- Ge(100)-(2×1) with one OH and one H coadsorbed on each dimer in a non-alternating arrangement along the row, Ta atom (in C8H24N4Ta; bonded to 4 N, and to O of the surface) of the adsorbed product of the step O-H* + Ta(NMe2)5 → O-Ta(NMe2)4* + HNMe2, 0.78 nm⁻² coverage: r2SCAN ΔSCF on r2SCAN+rVV10 geometries (remark: not checked against measurements; the product may have lower forms; less sure for a transition metal in a compound) ΔEB(Ta 4f7/2) relative to Ta bonded to 5 N in gas-phase PDMAT -0.19 eV, initial-state part of the Ta 4f7/2 shift (relative to Ta bonded to 5 N in gaseous Ta(NMe2)5) 0.84 eV, final-state (screening) part of the Ta 4f7/2 shift (relative to Ta bonded to 5 N in gaseous Ta(NMe2)5) -1.03 eV
- bare θ-TaN(0001), ending in Ta, surface Ta atom (bonded to 3 N, and to 2 C and 2 O of the adsorbate; 0.1 Å above the adsorbate-free surface's top heavy atom) beside reacted Mo(CO)6 (split into C5MoO5 (on Ta) and CO (on Ta)), coverage 1.12 per nm²: PBEsol ΔSCF on r2SCAN+rVV10 geometries (remark: its lab check passed, but had no case like this; the surface is metastable, as it has a lower form; other products may be lower) Ta 4f7/2 relative binding energy (substrate line set to zero) -0.15 eV